DFT results

Formula & Symmetry & Case & Theory & Remark & Result \\
\hline
dissociation of adsorbed HBr into adsorbed Br and H on Si-terminated tetragonal WSi2(112) & - & - & harmonic transition-state theory on RPBE//rev-vdW-DF2 & - & log10 of the forward rate constant in s⁻¹ at 200 °C 12.0; log10 of the forward rate constant in s⁻¹ at 300 °C 12.0; log10 of the forward rate constant in s⁻¹ at 400 °C 11.9; log10 k_b (s⁻¹ per site, unit coverages) at 300 °C -3.5; log10 of the reaction probability per gas-surface collision at 300 °C -2.8 \\
reaction Ru(CH3C(O)CHC(CH2)O)(acac)(CO)2* → Ru(acac)(CO)2* + CH3C(O)CHC(CH2)O* on Ru(10-15) & - & acac: acetylacetonate & optB88-vdW//rev-vdW-DF2 & the same calculation in rev-vdW-DF2 missed its lab check; the barrier may be far too high, as the path may not begin at the reactant's lowest pose & barrier height from the adsorbed reactant to the transition state 0.42 eV \\
4H-CSi & #186 & nearest-neighbor F_C–P_C pair, 4H phase, q = 0, C lattice site with 4 C–Si distances of 1.89 Å & r²SCAN & such values missed their lab check; the frozen core may make Si's shifts 10 to 20% too large & Si 2p binding energy shift relative to defect-free bulk in the initial-state approximation (single atom 1.6 Å from the defect centre) -0.22 eV; Si 2p binding energy shift relative to defect-free bulk in the initial-state approximation (single atom 2.4 Å from the defect centre) 0.12 eV; initial-state Si 2p core-level binding-energy shift relative to the perfect crystal (single atom 2.5 Å from the defect center, lower value of the 2 inequivalent sites at that distance) -0.59 eV; initial-state ΔE_B(Si 2p) w.r.t. perfect crystal (one atom at r = 2.5 Å from defect center, higher-valued of 2 site types at this r) 0.58 eV; Si 2p binding energy shift relative to defect-free bulk in the initial-state approximation (single atom 2.8 Å from the defect centre) -0.08 eV; Si 2p binding energy shift relative to defect-free bulk in the initial-state approximation (single atom 3.3 Å from the defect centre) -0.39 eV \\
CH3N(C)CH3 adsorbed on Rh(111) & - & - & rev-vdW-DF2 & - & d(C_ads–Rh_surf), shortest 1.99 Å; largest C-N bond length inside the adsorbate 1.46 Å \\
non-crystalline In–Ga–Zn oxide with [In]:[Ga]:[Zn] = 2:1:1 & - & In atom (bonded to 6 O; 3.84 Å from the defect) at an O vacancy (charge +2; the missing O was bonded to 1 In and 2 Ga; nearest metals In at 2.0 Å, Ga at 2.6 Å, Ga at 2.7 Å, Zn at 3.1 Å and Zn at 3.3 Å) & r²SCAN & such values missed their lab check, which had only other elements; a learned potential made the glass; the sign means little, as η is near 1 & ¹¹⁵In nuclear quadrupole coupling constant (C_Q) 238 MHz; quadrupolar asymmetry parameter η_Q 0.91 \\
interstitial H in loosely packed, low-density amorphous InGaZnO4 (4.75 g/cm³) & - & simulation cell of 168 atoms, sample ID 1 & HISS + transition-state theory with r2SCAN prefactors & a learned potential made the glass; the activation energy is too high, to judge by measurements & diffusion activation energy of the defect (charge state +1, 100–400 °C) 1.06 eV; log10 of the pre-exponential factor of the diffusion coefficient in cm²/s, q = +1, from 100 to 400 °C -2.1 \\
MgCu2-type BaPd2 & - & r2SCAN-relaxed structure & HSE06 & - & resistivity–mean free path product, constant-λ approximation 54.5 ×10⁻¹⁶ Ω m² \\
non-crystalline In–Ga–Zn oxide with [In]:[Ga]:[Zn] = 1:4:1 & - & Ga atom (neighbours O at 1.79, 1.88 and 1.92 Å; nearest metal In at 3.12 Å; 1.79 Å from the defect) with the most spin in its sphere at an O vacancy (charge +1; the missing O was bonded to 1 In and 2 Ga; nearest metals In at 1.4 Å, Ga at 1.8 Å, Ga at 3.2 Å, Ga at 3.3 Å and Ga at 3.4 Å) & HSE06 on r2SCAN geometries & not checked against measurements; a learned potential made the glass; this method's Ga and In couplings were 30 to 70% too small in two measured radicals; the isotropic part lacks core polarization; this form is never the stable one in HSE06 & ⁶⁹Ga Fermi-contact hyperfine constant 1079 MHz; smallest-magnitude principal value of the ⁶⁹Ga hyperfine tensor 1022 MHz; intermediate-magnitude principal component of the gallium-69 hyperfine interaction 1025 MHz; largest-magnitude ⁶⁹Ga A-tensor principal component 1190 MHz \\
Si0.5Ge0.5(100)-(2×1) with H-capped dimers (one H per dimer atom) and adsorbed O2 & - & molecularly adsorbed at 0.82 per nm² & r2SCAN+rVV10 & one random arrangement of the alloy; at best metastable, as a reacted form is lower in r2SCAN+rVV10; a bond of the surface opens & surface deformation energy 3.72 eV; molecular deformation energy on adsorption 1.91 eV; interaction energy between the deformed adsorbate and the deformed surface -5.83 eV; nonlocal vdW term of the adsorption energy -0.15 eV; adsorption-induced change in zero-point energy 0.06 eV; top harmonic vibrational wavenumber of the adsorbate 781 cm^-1 \\
hydroxylated α-Al2O3(0001), with 15.3 bridging OH per nm² & - & band of the symmetric C-H stretch of CH3 bonded to Si (2 modes per cell) at the reacting site after the step O-H* + SiMe2(NMe2)2 → O-SiMe2(NMe2)* + HNMe2, 1.4 nm² cell & PBEsol & the product may have lower forms & average length of the stretching bonds 1.104 Å \\
bare Si(100), with buckled dimers (p(2×2)) versus amorphous Al2O3 with 7.2 OH per nm² & - & initial uptake of BCl3 with no inhibitor, precursor at 10 Pa & transition-state theory on rev-vdW-DF2//r2SCAN+rVV10 (no better than guessing on published processes) & this method missed its lab check on sticking probabilities; first steps on ideal surfaces, not a film's selectivity; one patch of a glass that a learned potential made; the limits are for a further step that takes 1 s or no time; the slab has a lower form; this approach missed its lab check on selectivity; uptake on bare Si may be too high & lower bound for the base-10 logarithm of the ratio of uptake rates on clean, unterminated Si versus Al2O3 at 500 °C -2.7; lower bound for the base-10 logarithm of the ratio of uptake rates on clean, unterminated Si versus Al2O3 at 600 °C -4.1; upper bound on log10 of the ratio of the uptake rate on bare Si to that on Al2O3 at 500 °C 0.0; upper bound on log10 of the ratio of the uptake rate on bare Si to that on Al2O3 at 600 °C 0.1 \\
1T-PtSe2 monolayer, free-standing, with adjacent upper-face and lower-face Se vacancies at minimum separation and one Bi atom & - & - & RPBE on r2SCAN+rVV10 geometries & not checked against measurements; leaving the opening costs more & through-sheet diffusion barrier from where the atom lands 1.75 eV \\
clean Si0.75Ge0.25(001)-2×1 & - & band of the symmetric Si-H stretch of SiH3 bonded to Si (one mode per cell) at the reacting site after the step SiH4(g) → SiH3* + H* (at the two atoms of one dimer (bare Si and bare Si)), supercell cross-section 2.4 nm² & r2SCAN+rVV10 & the product may have lower forms & average length of the stretching bonds 1.487 Å; longitudinal Cartesian force constant between the bonded atoms 16.4 eV/Å² \\
amorphous In-Zn-O with In:Zn = 2:1 & - & In atom (bonded to 5 O; 2.68 Å from the defect) at an O vacancy (charge +2; the missing O was bonded to 3 In and 1 Zn; nearest metals Zn at 1.9 Å, In at 2.3 Å, In at 2.6 Å, In at 2.7 Å and In at 3.2 Å) & HSE06 on r2SCAN geometries & such values missed their lab check, which had only other elements; a learned potential made the glass & ¹¹⁵In nuclear quadrupole coupling constant (C_Q) 282 MHz \\
NiSi2 & #225 & randomly distributed substitutional Ge on Si sites, 9% of Si sites, equivalent to 5.8 per 100 total lattice sites & PBEsol & - & g(E_F), electronic density of states per atom at the Fermi level 0.32 states/(eV atom) \\
gaseous GeH2(OH2) & - & - & PBE0-D3(BJ) & - & shortest Ge–H bond distance between the central atom and a ligand 1.590 Å; largest Ge-H separation between central Ge and a ligand H 1.600 Å; Ge-O bond distance, center to ligand 2.242 Å; IAO partial charge of the central Ge atom 0.08 e; net Bader charge on the Ge center 0.80 e \\
amorphous In-Zn oxide (In:Zn = 1:5) & - & O atom (bonded to 1 In and 3 Zn; 3.66 Å from the defect) at an O vacancy (charge +2; the missing O was bonded to 3 In and 2 Zn; nearest metals In at 2.5 Å, In at 2.5 Å, Zn at 2.5 Å, In at 2.6 Å and Zn at 2.7 Å) & r²SCAN & not checked against measurements; a learned potential made the glass; without the cell's charged background, about 0.2 eV higher per unit of positive charge; with the core hole its sign may differ & ΔE_B(O 1s, initial state) with respect to the pristine-film O average 0.48 eV; initial-state O 1s core-level shift (CLS) from the same atom's binding energy in the pristine structure 0.18 eV \\
D022 Al3Ti(112) under a thin melt-quenched SiO2 layer & - & 38 atoms/nm² layer, averaged over 2 samples, 110 Å² surface cell & PBEsol + Boltzmann transport & the same calculation in r2SCAN missed its lab check on pure metals; a learned potential made the layer & 1 − p, with p the Fuchs specularity parameter (0 for specular reflection) 0.925; surface-scattering contribution to the resistivity–thickness product per surface, thick-film limit, averaged over current directions 23.34 μΩ cm nm; Δρ·d per surface, thick-film limit, I ∥ [11-1] 27.83 μΩ cm nm; Δρ·d per surface, thick-film limit, I ∥ [1-10] 18.85 μΩ cm nm \\
non-crystalline In–Ga–Zn oxide with [In]:[Ga]:[Zn] = 2:1:2 & - & O atom (neighbours Zn at 1.98 Å (which has 4 O), Zn at 2.07 Å (4 O), In at 2.16 Å (6 O), In at 2.18 Å (6 O); 2.74 Å from the defect) at an O vacancy holding one H (charge +1; as H on metal; the missing O was bonded to 2 Ga and 1 Zn; nearest metals Ga at 1.8 Å, Zn at 2.1 Å, Ga at 2.3 Å, Zn at 2.9 Å and In at 3.2 Å) & HSE06 on r2SCAN geometries & such values missed their lab check; a learned potential made the glass & ¹⁷O C_Q 2.94 MHz; quadrupolar asymmetry parameter η_Q 0.45 \\
[1-10] symmetric tilt Σ51(117) GB in face-centred cubic Au & - & - & r²SCAN & - & radius of the largest sphere that contains no nucleus 2.23 Å \\
non-crystalline In–Ga–Zn oxide with [In]:[Ga]:[Zn] = 10:1:1 & - & O atom (bonded to 4 In; 3.84 Å from the defect) at interstitial H (charge +1; as a hydroxyl; nearest metals In at 2.5 Å, In at 2.6 Å, In at 2.6 Å, In at 2.9 Å and In at 3.1 Å) & LAK on r2SCAN geometries & such values missed their lab check; a learned potential made the glass; the sign means little, as η is near 1 & ¹⁷O C_Q 2.16 MHz \\
Mg-doped wurtzite Al0.67Sc0.33N with 6.25% cation substitution and compensating N vacancies on 2.08% of N sites & - & cell relaxed to zero stress, single Al29Sc16Mg3N47 SQS, all units switched together via the layered hexagonal phase & r²SCAN & the same calculation in r2SCAN+rVV10 missed its lab check; real films switch at far lower fields & intrinsic E_c from the steepest slope of the path (forward) 12.2 MV/cm; E_c (intrinsic, max. path slope, backward) 11.3 MV/cm \\
InF3(01-12) & - & reaction In* + 3 F* + SiI4(g) → In vacancy + InF2I(g) + SiFI3(g) at a top In atom (originally bonded to 6 F), 1.17 nm² cell & r2SCAN+rVV10 & this method missed its lab check on which materials etch & overall reaction energy per atom removed 3.45 eV \\
β-Si3N4(0001) with 6.0 OH/nm² and 6.0 NH/nm² & - & RuO4 adsorbed, simulation cell cross-section 1.50 nm² & transition-state theory on HSE06-D3(BJ)//r2SCAN+rVV10 & not checked against measurements; the slab has a lower form & molecular desorption activation energy from the local Arrhenius slope at 250 °C 0.38 eV; log10 k_des (k_des in s⁻¹) for desorption of the intact molecule at 150 °C 10.8; log10 k_des (k_des in s⁻¹) for desorption of the intact molecule at 250 °C 11.7; log10 k_des (k_des in s⁻¹) for desorption of the intact molecule at 350 °C 12.2; log10 k_des (k_des in s⁻¹) for desorption of the intact molecule at 450 °C 12.6 \\